Q: What does HSE03 give for MnCoN2 [P-4m2] (1 + 1 superlattice)?
A: The density of states within about 0.4 eV of the Fermi level is 0.377 states/eV per atom.

Task: estimate the MACE-MPA-0 (machine-learned potential) result for rhombohedral CoLa₂Ba [R3m].
Answer: formation energy -0.06 eV/atom

Task: estimate the OFR2 result for BaSrCaMg [P4mm] (1 + 1 superlattice).
Answer: density of states within about 0.4 eV of the Fermi level 1.141 states/eV per atom

Q: What does MACE-MPA-0 (machine-learned potential) give for hexagonal Al₃CuTi₂ [P6̄m2]?
A: The shear modulus (Hill average) is 78.00 GPa, the Young's modulus (Hill average) is 192.1 GPa, the highest zone-centre vibration of the computed cell is 445.0 cm⁻¹, the Poisson's ratio (Hill average) is 0.231, the longitudinal speed of sound in a polycrystal is 7.112 km/s and the transverse speed of sound in a polycrystal is 4.204 km/s.

Q: What does HSE06 give for rhombohedral PbCsP [R3m]?
A: The computed band gap is 0.86 eV.

Task: estimate the vdW-DF3-opt2 result for monoclinic Y₂SrSe₂S₂ [P2/m] (m/n superlattice, m = 1, n = 1) (remark: doubtful).
Answer: hole mass (harmonic mean over directions) 0.543 m_e

Task: estimate the HSE06 result for SrCaCo4Ga4 [F222] (1 + 1 superlattice).
Answer: volume 17.5 Å³/atom

Q: What does HSE06+D3 give for an isolated sheet of NiO₂ (2L, θ = 180°, O atop Ni)?
A: The computed band gap is 2.89 eV.

Task: estimate the r2SCAN result for monoclinic V₂BiInO₈ [P2/c] (m/n superlattice, m = 2, n = 2).
Answer: volume 11.8 Å³/atom

Q: What does PBEsol give for monoclinic NiMnZr₈ [C2/m] (m/n superlattice, m = 2, n = 2)?
A: The density of states within about 0.4 eV of the Fermi level is 1.123 states/eV per atom.

Q: What does LDA give for an isolated sheet of Ni₂AsSe₂?
A: The work function is 5.36 eV.

Task: estimate the PET-MAD-S 1.6 (machine-learned potential) result for orthorhombic Sn₂Au₃Ag₃ [Pmn2₁] (m/n superlattice, m = 2, n = 2).
Answer: formation energy 0.02 eV/atom